DFT results

Within r²SCAN molecular dynamics, the recoil ejection of F from the surface of AlN(0001), with NH2 on three in four of the top Al atoms and NH3 on the rest, then modified (NH2 replaced by F: 1.0 per nm²) (kick along the outward normal to the F atom, which has 1 F-Al bond to the surface and lies 0.80 Å below the highest atom, 1.00 nm² cell at 0 K, one trajectory after a recoil of 9.106 eV) is found to have an atomic-sphere magnetic moment of the F at t = 47.51 fs of 0.00 Bohr magnetons and an atomic-sphere magnetic moment of the F at t = 54.99 fs of 0.00 Bohr magnetons.